Simulation summary

At the RPBE-D3//r2SCAN+rVV10 level, Mo(NMe2)4 adsorbed on β-Si3N4(0001) with 6.0 F and 6.0 NH per nm² (molecularly adsorbed at 0.67 per nm²) (remark: not checked against measurements) shows an adsorption energy (negative if bound) of -0.56 eV.

At the RPBE-D3//r2SCAN+rVV10 level, HfF4 adsorbed on H-terminated Si(100)-(2×1) with one H per dimer atom (molecularly adsorbed at 0.85 per nm²) (remark: not checked against measurements) shows an adsorption energy (negative if bound) of -0.38 eV.